r2SCAN run on GaN, defect pair of a H interstitial defect and a Cd-on-Ga substitution, charge 0, Cs symmetry finished: bond length H-N (at the defect) = 1.025 Å, distance H···N (to the nearest acceptor that the defect's H faces) = 2.199 Å, net spin moment = 0 μB